With optB88-vdW//r²SCAN+rVV10, we obtain for MoO2Br2 adsorbed on a-SiO2 slab with 4.1 surface OH per nm² (1.45 nm² surface unit cell) (remark: not checked against measurements; one patch of a glass that a learned potential made; the slab has a lower form) an E_ads of the molecule (negative = bound) of -1.07 eV.